Simulation summary

CoNi4Si10 (R-3m, #166) was studied in LDA, where its density of states within about 0.4 eV of the Fermi energy equals 0.221 states/eV per atom.
Within r²SCAN+rVV10, Sn4GeSi7 (Cm, #8) (+2% uniaxial strain along [010]) is found to have a density of states within about 0.4 eV of the Fermi energy of 0.089 states/eV per atom.
Zr2TiN3 (C2/m, #12) was studied in PBE, where its density of states within about 0.4 eV of the Fermi energy equals 0.349 states/eV per atom.
SrInGe (Pnma) (+2% uniaxial strain along [100]) was studied in PBE, where its density of states within about 0.4 eV of the Fermi energy equals 0.360 states/eV per atom, its strain energy equals 2.186 meV/atom and its tension-positive uniaxial stress equals 1.169 GPa.
Within AM05, ordered NiSe0.25Te0.75 (P-3m1, #164) (P-3m1 order with 25% unlike pairs) (remark: doubtful: the average over energy may be far from the value at the Fermi level itself, and can even change the other way) is found to have a density of states within about 0.4 eV of the Fermi energy of 0.686 states/eV per atom.
MnNi (Amm2) (+3% uniaxial strain along [010], other dimensions held) was studied in PBEsol (remark: doubtful: the average over energy may be far from the value at the Fermi level itself, and can even change the other way), where its density of states within about 0.4 eV of the Fermi energy equals 1.239 states/eV per atom.
W3ReS2Se6 (Pm, #6) (+1.5% biaxial strain in the (001) plane, other dimensions held) was studied in PBE+D3(BJ), where its density of states within about 0.4 eV of the Fermi energy equals 0.218 states/eV per atom, its strain energy equals 5.240 meV/atom and its average in-plane normal stress (+ tensile, − compressive) equals 3.118 GPa.
TiNiSi4 (P2/c) was studied in PBE, where its density of states within about 0.4 eV of the Fermi energy equals 0.348 states/eV per atom.
Within TPSS, TaWSe4 (C2/m, #12) (remark: doubtful) is found to have a density of states within about 0.4 eV of the Fermi energy of 0.444 states/eV per atom.
Within SCAN, Fe3NiB4 (Pmn21, #31) (+2.25% biaxial strain in the (100) plane) is found to have a density of states within about 0.4 eV of the Fermi energy of 0.556 states/eV per atom, a DOS spin polarization near EF of -30.24 % and a largest local spin magnetic moment μ_spin of 1.968 μB.
CaHfAl5Sb5 (Cm, #8) (+0.5% biaxial strain in the (010) plane) was studied in PBE, where its density of states within about 0.4 eV of the Fermi energy equals 0.423 states/eV per atom.
ordered W0.5Mo0.5B2 (P-3m1, #164) (P-3m1 order with 0% unlike pairs) was studied in PBE, where its density of states within about 0.4 eV of the Fermi energy equals 0.287 states/eV per atom.